DFT results

We ran HSE06 on the point defect C_Zn in ilmenite-type SnZnO₃ [R3̄, rhombohedral] (1 in 8) and found that its substitution energy is 5.25 eV.

We ran PBEsol on vanadium at the Cr position in ordered Hf₀.₅Zr₀.₅Cr₂ [F4̄3m, cubic] (1 in 16) and found that its substitution energy is 0.06 eV.

When the point defect Bi_Hg in cinnabar-type HgO (1 in 12) is calculated with HSE06 (remark: doubtful: it includes the strain energy of another functional's geometry), the substitution energy is -0.24 eV.

When the point defect Cl_Se in CuLaBaS₂Se [Cmcm, orthorhombic] (1 in 6) is calculated with optB88-vdW (remark: doubtful: it includes the strain energy of another functional's geometry), the substitution energy is 0.13 eV.